{"compound": "cation-anion co-doped Hf0.5Zr0.5O2 (Ga on 6.25% of metal sites, F on 3.12% of anion sites) in the antipolar orthorhombic Pbca phase", "system": "cell and ions relaxed to zero stress, single Hf15Zr15Ga2O62F2 SQS cell", "method": "PBEsol", "remark": "not checked against measurements", "min(apc, bpc, cpc) [Å]": 4.993, "middle pseudocubic lattice parameter [Å]": 5.058, "longest cell edge in the pseudocubic setting [Å]": 5.222}
{"compound": "lead-doped Hf0.5Zr0.5O2, antipolar orthorhombic phase (Pbca), 6.25% of cation sites doped, 3.12% of oxygen sites vacant as compensation", "system": "cell and ions relaxed to zero stress, single Hf15Zr15Pb2O62 SQS cell", "method": "r2SCAN+rVV10", "remark": "not checked against measurements", "min(apc, bpc, cpc) [Å]": 4.997, "middle pseudocubic lattice parameter [Å]": 5.106, "longest cell edge in the pseudocubic setting [Å]": 5.268}
{"compound": "monoclinic (P21/c) ZrO2 with N on 1.56% of the anion sites and F on 1.56% of the anion sites", "system": "Zr32O62NF cell at its equilibrium lattice parameters", "method": "HSE06", "remark": "not checked against measurements", "min(apc, bpc, cpc) [Å]": 5.158, "middle pseudocubic lattice parameter [Å]": 5.197, "longest cell edge in the pseudocubic setting [Å]": 5.327}
{"compound": "tetragonal (P42/nmc) HfO2 with Sr on 3.12% of the cation sites and compensating vacancies on 1.56% of the O sites", "system": "clamped to the polar phase's (001) plane at -2% biaxial strain, in its own lowest orientation, one quasi-random Hf31SrO63 cell", "method": "PBEsol", "remark": "not checked against measurements; the tetragonal cell is distorted, and is tetragonal only on average", "min(apc, bpc, cpc) [Å]": 4.922, "middle pseudocubic lattice parameter [Å]": 5.135, "longest cell edge in the pseudocubic setting [Å]": 5.146}
{"compound": "indium-doped HfO2, antipolar orthorhombic phase (Pbca), 6.25% of cation sites doped, 1.56% of oxygen sites vacant as compensation", "system": "cell and ions relaxed to zero stress, single Hf30In2O63 SQS cell", "method": "PBEsol", "remark": "not checked against measurements", "min(apc, bpc, cpc) [Å]": 5.007, "middle pseudocubic lattice parameter [Å]": 5.051, "longest cell edge in the pseudocubic setting [Å]": 5.226}
{"compound": "O-deficient, La-doped monoclinic HfO2 (P21/c), 6.25% of cation sites holding La and 1.56% of O sites empty for charge neutrality", "system": "in-plane cell vectors of the polar phase's (111) plane scaled by -3% biaxial strain, own orientation of lowest energy, one special quasi-random Hf30La2O63 cell", "method": "PBEsol", "remark": "not checked against measurements", "min(apc, bpc, cpc) [Å]": 5.072, "middle pseudocubic lattice parameter [Å]": 5.133, "longest cell edge in the pseudocubic setting [Å]": 5.302}
{"compound": "polar orthorhombic Hf0.5Zr0.5O2 (space group 29) with a cation-site Si fraction of 6.25%", "system": "in-plane cell vectors of the polar phase's (111) plane scaled by -2% biaxial strain, own orientation of lowest energy, one special quasi-random Hf15Zr15Si2O64 cell", "method": "PBEsol", "remark": "not checked against measurements", "min(apc, bpc, cpc) [Å]": 4.969, "middle pseudocubic lattice parameter [Å]": 5.004, "longest cell edge in the pseudocubic setting [Å]": 5.252}
{"compound": "monoclinic (P21/c) HfO2 with Ta on 12.5% of the cation sites and N on 6.25% of the anion sites", "system": "stress-free, one quasi-random Hf28Ta4O60N4 cell", "method": "LDA", "remark": "not checked against measurements", "min(apc, bpc, cpc) [Å]": 5.037, "middle pseudocubic lattice parameter [Å]": 5.116, "longest cell edge in the pseudocubic setting [Å]": 5.219}
{"compound": "P42/nmc-phase Hf0.5Zr0.5O2 with 6.25% Sn cation substitution and uncompensated vacancies on 3.12% of the O sites", "system": "cell and ions relaxed to zero stress, single Hf15Zr15Sn2O62 SQS cell", "method": "PBEsol", "remark": "not checked against measurements", "min(apc, bpc, cpc) [Å]": 5.069, "middle pseudocubic lattice parameter [Å]": 5.074, "longest cell edge in the pseudocubic setting [Å]": 5.179}
{"compound": "monoclinic (P21/c) HfO2", "system": "clamped to the polar phase's (001) plane at -3% biaxial strain, in its own lowest orientation", "method": "LDA", "remark": "not checked against measurements", "min(apc, bpc, cpc) [Å]": 4.828, "middle pseudocubic lattice parameter [Å]": 5.027, "longest cell edge in the pseudocubic setting [Å]": 5.338}
{"compound": "tetragonal (P42/nmc) ZrO2 with Zn on 6.25% of the cation sites and compensating vacancies on 3.12% of the O sites", "system": "stress-free, one quasi-random Zr30Zn2O62 cell", "method": "LDA", "remark": "not checked against measurements", "min(apc, bpc, cpc) [Å]": 5.031, "middle pseudocubic lattice parameter [Å]": 5.035, "longest cell edge in the pseudocubic setting [Å]": 5.096}
{"compound": "tetragonal (P42/nmc) Hf0.5Zr0.5O2 co-doped with Al on 12.5% and Si on 6.25% of the cation sites, with compensating vacancies on 3.12% of the O sites", "system": "cell and ions relaxed to zero stress, single Hf13Zr13Al4Si2O62 SQS cell", "method": "r2SCAN", "remark": "not checked against measurements; the tetragonal cell is distorted, and is tetragonal only on average", "min(apc, bpc, cpc) [Å]": 5.012, "middle pseudocubic lattice parameter [Å]": 5.055, "longest cell edge in the pseudocubic setting [Å]": 5.226}
{"compound": "O-deficient, Ca-doped monoclinic ZrO2 (P21/c), 3.12% of cation sites holding Ca and 1.56% of O sites empty for charge neutrality", "system": "in-plane cell vectors of the polar phase's (111) plane scaled by +2% biaxial strain, own orientation of lowest energy, one special quasi-random Zr31CaO63 cell", "method": "PBEsol", "remark": "not checked against measurements", "min(apc, bpc, cpc) [Å]": 4.969, "middle pseudocubic lattice parameter [Å]": 5.130, "longest cell edge in the pseudocubic setting [Å]": 5.339}
{"compound": "monoclinic ZrO2, space group P21/c, with La on 6.25% and V on 6.25% of cation sites", "system": "cell and ions relaxed to zero stress, single Zr28La2V2O64 SQS cell", "method": "HSE06", "remark": "not checked against measurements", "min(apc, bpc, cpc) [Å]": 5.165, "middle pseudocubic lattice parameter [Å]": 5.183, "longest cell edge in the pseudocubic setting [Å]": 5.410}
{"compound": "P42/nmc-phase Hf0.5Zr0.5O2 whose cation sites are 3.12% Be and whose O sites are 1.56% vacant, the vacancies compensating the dopant", "system": "in-plane cell vectors of the polar phase's (111) plane scaled by -2% biaxial strain, own orientation of lowest energy, one special quasi-random Zr16Hf15BeO63 cell", "method": "r2SCAN", "remark": "not checked against measurements; the tetragonal cell is distorted, and is tetragonal only on average", "min(apc, bpc, cpc) [Å]": 5.086, "middle pseudocubic lattice parameter [Å]": 5.099, "longest cell edge in the pseudocubic setting [Å]": 5.224}
{"compound": "monoclinic (P21/c) ZrO2 with Ge on 6.25% of the cation sites", "system": "clamped to the polar phase's (001) plane at -3% biaxial strain, in its own lowest orientation, one quasi-random Zr30Ge2O64 cell", "method": "LDA", "remark": "not checked against measurements", "min(apc, bpc, cpc) [Å]": 4.848, "middle pseudocubic lattice parameter [Å]": 5.071, "longest cell edge in the pseudocubic setting [Å]": 5.369}
{"compound": "t-phase ZrO2 (space group P42/nmc) with 6.25 cation% Ti", "system": "in-plane cell vectors of the polar phase's (001) plane scaled by -2% biaxial strain, own orientation of lowest energy, one special quasi-random Zr30Ti2O64 cell", "method": "r2SCAN", "remark": "not checked against measurements", "min(apc, bpc, cpc) [Å]": 4.951, "middle pseudocubic lattice parameter [Å]": 5.182, "longest cell edge in the pseudocubic setting [Å]": 5.276}
{"compound": "vacancy-compensated antipolar Pbca-ZrO2 (12.5 cation% La, 6.25 cation% Si, 3.12% of O sites vacant)", "system": "cell and ions relaxed to zero stress, single Zr26La4Si2O62 SQS cell", "method": "r2SCAN", "remark": "not checked against measurements", "min(apc, bpc, cpc) [Å]": 5.114, "middle pseudocubic lattice parameter [Å]": 5.176, "longest cell edge in the pseudocubic setting [Å]": 5.322}
{"compound": "tetragonal (P42/nmc) HfO2 with Lu on 12.5% of the cation sites and Ta on 12.5% of the cation sites", "system": "stress-free, one quasi-random Hf24Lu4Ta4O64 cell", "method": "r2SCAN+rVV10", "remark": "not checked against measurements", "min(apc, bpc, cpc) [Å]": 5.067, "middle pseudocubic lattice parameter [Å]": 5.080, "longest cell edge in the pseudocubic setting [Å]": 5.163}
{"compound": "monoclinic HfO2, space group P21/c, with Lu on 6.25% and Nb on 6.25% of cation sites", "system": "cell and ions relaxed to zero stress, single Hf28Lu2Nb2O64 SQS cell", "method": "PBEsol", "remark": "not checked against measurements", "min(apc, bpc, cpc) [Å]": 5.100, "middle pseudocubic lattice parameter [Å]": 5.179, "longest cell edge in the pseudocubic setting [Å]": 5.274}
{"compound": "lanthanum-doped Hf0.5Zr0.5O2, antipolar orthorhombic phase (Pbca), 6.25% of cation sites doped, 1.56% of oxygen sites vacant as compensation", "system": "in-plane cell vectors of the polar phase's (001) plane scaled by 0% biaxial strain, own orientation of lowest energy, one special quasi-random Hf15Zr15La2O63 cell", "method": "r2SCAN+rVV10", "remark": "not checked against measurements", "min(apc, bpc, cpc) [Å]": 5.066, "middle pseudocubic lattice parameter [Å]": 5.097, "longest cell edge in the pseudocubic setting [Å]": 5.281}
{"compound": "Hf0.5Zr0.5O2 with the monoclinic P21/c structure, N incorporated on 9.38% of anion sites, O-site vacancies (4.69%) providing charge compensation", "system": "cell and ions relaxed to zero stress, single Hf16Zr16O55N6 SQS cell", "method": "r2SCAN", "remark": "not checked against measurements", "min(apc, bpc, cpc) [Å]": 5.172, "middle pseudocubic lattice parameter [Å]": 5.179, "longest cell edge in the pseudocubic setting [Å]": 5.317}
{"compound": "monoclinic (P21/c) Hf0.5Zr0.5O2 with Y on 6.25% of the cation sites, Ge on 3.12% of the cation sites and compensating vacancies on 1.56% of the O sites", "system": "stress-free, one quasi-random Zr15Hf14Y2GeO63 cell", "method": "LDA", "remark": "not checked against measurements", "min(apc, bpc, cpc) [Å]": 5.098, "middle pseudocubic lattice parameter [Å]": 5.165, "longest cell edge in the pseudocubic setting [Å]": 5.245}
{"compound": "monoclinic (P21/c) HfO2 with Sb on 18.8% of the cation sites and compensating vacancies on 4.69% of the O sites", "system": "stress-free, one quasi-random Hf26Sb6O61 cell", "method": "HSE06", "remark": "not checked against measurements", "min(apc, bpc, cpc) [Å]": 5.149, "middle pseudocubic lattice parameter [Å]": 5.214, "longest cell edge in the pseudocubic setting [Å]": 5.405}
{"compound": "antipolar orthorhombic (Pbca) HfO2 with Ni on 9.38% of the cation sites and compensating vacancies on 4.69% of the O sites", "system": "stress-free, one quasi-random Hf29Ni3O61 cell", "method": "r2SCAN+rVV10", "remark": "not checked against measurements; an electronic state is unsure", "min(apc, bpc, cpc) [Å]": 4.997, "middle pseudocubic lattice parameter [Å]": 5.065, "longest cell edge in the pseudocubic setting [Å]": 5.171}
{"compound": "tetragonal (P42/nmc) HfO2 co-doped with La on 12.5% and Ge on 6.25% of the cation sites, with compensating vacancies on 3.12% of the O sites", "system": "cell and ions relaxed to zero stress, single Hf26La4Ge2O62 SQS cell", "method": "HSE06", "remark": "not checked against measurements; the tetragonal cell is distorted, and is tetragonal only on average", "min(apc, bpc, cpc) [Å]": 5.146, "middle pseudocubic lattice parameter [Å]": 5.158, "longest cell edge in the pseudocubic setting [Å]": 5.191}
{"compound": "monoclinic (P21/c) Hf0.5Zr0.5O2 with N on 3.12% of the anion sites and compensating vacancies on 1.56% of the O sites", "system": "clamped to the polar phase's (001) plane at 0% biaxial strain, in its own lowest orientation, one quasi-random Hf16Zr16O61N2 cell", "method": "r2SCAN", "remark": "not checked against measurements", "min(apc, bpc, cpc) [Å]": 5.053, "middle pseudocubic lattice parameter [Å]": 5.262, "longest cell edge in the pseudocubic setting [Å]": 5.306}
{"compound": "Ge-doped antipolar o-ZrO2 (Pbca) with Ge on 3.12% of cation sites and 3.12% of O sites vacant without charge compensation", "system": "cell and ions relaxed to zero stress, single Zr31GeO62 SQS cell", "method": "LDA", "remark": "not checked against measurements", "min(apc, bpc, cpc) [Å]": 4.977, "middle pseudocubic lattice parameter [Å]": 5.041, "longest cell edge in the pseudocubic setting [Å]": 5.210}
{"compound": "P42/nmc-phase HfO2 whose cation sites are 6.25% Y and whose O sites are 1.56% vacant, the vacancies compensating the dopant", "system": "in-plane cell vectors of the polar phase's (111) plane scaled by -1% biaxial strain, own orientation of lowest energy, one special quasi-random Hf30Y2O63 cell", "method": "PBEsol", "remark": "not checked against measurements; the tetragonal cell is distorted, and is tetragonal only on average", "min(apc, bpc, cpc) [Å]": 5.074, "middle pseudocubic lattice parameter [Å]": 5.078, "longest cell edge in the pseudocubic setting [Å]": 5.132}
{"compound": "tetragonal (P42/nmc) Hf0.5Zr0.5O2 co-doped with Y on 6.25% and Ce on 3.12% of the cation sites, with compensating vacancies on 1.56% of the O sites", "system": "cell and ions relaxed to zero stress, single Zr15Hf14Y2CeO63 SQS cell", "method": "LDA", "min(apc, bpc, cpc) [Å]": 5.047, "middle pseudocubic lattice parameter [Å]": 5.063, "longest cell edge in the pseudocubic setting [Å]": 5.094}
{"compound": "calcium-doped Hf0.5Zr0.5O2, antipolar orthorhombic phase (Pbca), 3.12% of cation sites doped, 1.56% of oxygen sites vacant as compensation", "system": "in-plane cell vectors of the polar phase's (111) plane scaled by +2% biaxial strain, own orientation of lowest energy, one special quasi-random Zr16Hf15CaO63 cell", "method": "PBEsol", "remark": "not checked against measurements", "min(apc, bpc, cpc) [Å]": 5.070, "middle pseudocubic lattice parameter [Å]": 5.114, "longest cell edge in the pseudocubic setting [Å]": 5.288}
{"compound": "tetragonal (P42/nmc) Hf0.5Zr0.5O2 with Y on 6.25% of the cation sites and F on 3.12% of the anion sites", "system": "stress-free, one quasi-random Hf15Zr15Y2O62F2 cell", "method": "r2SCAN", "remark": "not checked against measurements; the tetragonal cell is distorted, and is tetragonal only on average; the atoms moved further after the cell was relaxed, which leaves some stress", "min(apc, bpc, cpc) [Å]": 5.098, "middle pseudocubic lattice parameter [Å]": 5.106, "longest cell edge in the pseudocubic setting [Å]": 5.225}